Calculated properties

[r²SCAN] ScZr2N3 (space group P-3m1), (10-13) surface: γ_surf = 1.97 J/m²
[r²SCAN] SmPt3Ge (space group No. 99), (111) surface plane: γ_surf = 1.18 J/m²
[r²SCAN] Dy3Rh4Ge13 (space group No. 223), (100) surface plane: γ_surf = 1.08 J/m²
[r²SCAN] NbMnCo2 (space group Imm2), (112) surface: γ_surf = 2.29 J/m²
[r2SCAN+U+rVV10] Fe(NO3)2 (space group No. 15), (110) surface plane: γ_surf = 0.27 J/m²
[r²SCAN] ZrP2 (space group No. 12), (20-1) surface plane: γ_surf = 1.05 J/m²
[r2SCAN+rVV10] Sc5Se6S2 (space group No. 71), (001) surface plane: γ_surf = 0.52 J/m²
[r²SCAN] Co15Ga16Sn (space group Fm-3m), (110) surface: γ_surf = 1.12 J/m²
[GGA-PBEsol] ZrCd (space group No. 63), (010) surface plane: γ_surf = 0.85 J/m²
[r2SCAN+rVV10] Sr3BSbN2 (space group No. 19), (113) surface plane: γ_surf = 0.69 J/m²
[r2SCAN+rVV10] Rb2MoS4 (space group No. 62), (001) surface plane: γ_surf = 0.21 J/m²
[r2SCAN+rVV10] La3SiTe2 (space group No. 15), (10-1) surface plane: γ_surf = 0.69 J/m²
[r²SCAN] y-Y2Si2O7, (001) surface plane: γ_surf = 1.08 J/m²
[r²SCAN] Mo6ZnP (space group Pm-3), (321) surface: γ_surf = 2.73 J/m²
[r²SCAN] LiPO3NH3 (space group No. 146), (10-11) surface plane: γ_surf = 0.37 J/m²
[r²SCAN] Ti6Ru6OsAl (space group R-3), (07-72) surface: γ_surf = 3.04 J/m²